Simulation summary

ZnO in No. 136, (100) facet, film 5.6 angstroms in thickness by PBE -> specific surface energy 0.51 J/m^2
InSb, (110) facet, film 9.4 angstroms in thickness by PBE -> specific surface energy 0.35 J/m^2
Cd2HgSSe2 in Imm2, (100) surface, 4.3 Å film by PBEsol -> specific surface energy 0.27 J/m^2
CuO in No. 131, (101) facet, film 12.6 angstroms in thickness by vdW-DF-cx (remark: doubtful: it includes the strain energy of another functional's geometry) -> specific surface energy 0.92 J/m^2
Cs2PtC2 in P-3m1, (11-20) surface, 5.8 Å film by MACE-MPA-0 (machine-learned potential) -> specific surface energy 0.13 J/m^2
zinc-blende MgTe, (110) facet, film 11.5 angstroms in thickness by r2SCAN -> specific surface energy 0.39 J/m^2
AuGe$_{2}$ in No. 225, (311) facet, film 3.7 angstroms in thickness by LDA -> specific surface energy 0.99 J/m^2
In$_{2}$AlPAs$_{2}$ in No. 8, (010) facet, film 6.3 angstroms in thickness by MACE-MPA-0 (machine-learned potential) -> specific surface energy 0.56 J/m^2